Calculated properties

trigonal SrMgZnN2 [P-3m1, #164]
functional: r²SCAN with the gap of HSE06, with independent particles
film's extinction coefficient k at 193 nm: 1.17
film's refractive index n at 193 nm: 2.24